Sr3Mn2Cu2Sb4 (P-3m1) was studied in r2SCAN+rVV10, where its magnetization M equals 0.00 μB/atom. MnGaF5 (Immm) was studied in r2SCAN+U, where its magnetization M equals 0.00 μB/atom. BaScIrO6 (P312) was studied in DFT-r2SCAN, where its magnetization M equals 0.00 μB/atom. Within r2SCAN+U+rVV10, K2MnCl5 (I4mm) is found to have a magnetization M of 0.50 μB/atom. Ba2NiRhO6 (Fm-3m) was studied in r2SCAN+U, where its magnetization M equals 0.00 μB/atom. Cr2TiSe4 (Cm) was studied in DFT-r2SCAN, where its magnetization M equals 1.14 μB/atom. Within DFT-r2SCAN, Mn2FeGaN (C2/m) is found to have a magnetization M of 0.00 μB/atom. Within DFT-r2SCAN, Ti2MnIr2CuGa2 (P-4m2) is found to have a magnetization M of 0.00 μB/atom. Within DFT-r2SCAN, PaU2PuAs4 (P2/m) is found to have a magnetization M of 0.15 μB/atom. Y2Rh3AuGe4 (P-4m2) was studied in DFT-r2SCAN, where its magnetization M equals 0.02 μB/atom. Co4Ga3Sn (R-3m) was studied in DFT-r2SCAN, where its magnetization M equals 0.00 μB/atom. C8H12MnN10O2 (Cc) was studied in r2SCAN+rVV10, where its magnetization M equals 0.00 μB/atom. ZrVAl (Amm2) was studied in DFT-r2SCAN, where its magnetization M equals 0.00 μB/atom. Within r2SCAN+U, Mn2(PO4)(P2O7) (P-1) is found to have a magnetization M of 0.44 μB/atom. Within r2SCAN+U, LiNp4O12 (P-1) is found to have a magnetization M of 0.06 μB/atom. C28H32Cl2MnN8O2 (P-1) was studied in r2SCAN+rVV10, where its magnetization M equals 0.07 μB/atom. K4MgF5 (I4/m) was studied in DFT-r2SCAN, where its magnetization M equals 0.04 μB/atom. MnAlW2O8 (Pc) was studied in r2SCAN+U, where its magnetization M equals 0.00 μB/atom. Within r2SCAN+rVV10, KEuBr3 (Cmcm) is found to have a magnetization M of 1.40 μB/atom. Experimentally, MnAu2 (tetragonal, I4/mmm) has a saturation moment per atom of 1.13 μB (in a saturating field, field-induced ferromagnetic state, fields up to 300 kOe, pulsed-field magnetization). Within DFT-r2SCAN, MnAu2 (Pnma) is found to have a magnetization M of 0.00 μB/atom. Within r2SCAN+rVV10, K2Ni(C4O2S2)2·2H2O (P21/c) is found to have a magnetization M of 0.00 μB/atom. cobalt(II) hydroxide (Co(OH)2) (C2/m) was studied in r2SCAN+U+rVV10, where its magnetization M equals 0.00 μB/atom. Hg2Mn3O8 (C2/m) was studied in r2SCAN+U, where its magnetization M equals 0.00 μB/atom. Within DFT-r2SCAN, Rb3Na2ZnF9 (P-3m1) is found to have a magnetization M of 0.13 μB/atom. Within DFT-r2SCAN, Rb2HgPuO6 (C2/m) is found to have a magnetization M of 0.20 μB/atom. Na2Rh3O6 (C2/m) was studied in DFT-r2SCAN, where its magnetization M equals 0.09 μB/atom. RbV5Te8 (C2/m) was studied in r2SCAN+rVV10, where its magnetization M equals 0.72 μB/atom. Within DFT-r2SCAN, YCo4 (I4/mmm) is found to have a magnetization M of 1.32 μB/atom. PbCrF5 (C2/c) was studied in r2SCAN+U, where its magnetization M equals 0.00 μB/atom. Within DFT-r2SCAN, hexagonal dicobalt germanide is found to have a magnetization M of 0.00 μB/atom. Within r2SCAN+rVV10, BaLa2O2 (I4/mmm) is found to have a magnetization M of 0.00 μB/atom. GdAg2O4 (C2/c) was studied in DFT-r2SCAN, where its magnetization M equals 0.00 μB/atom.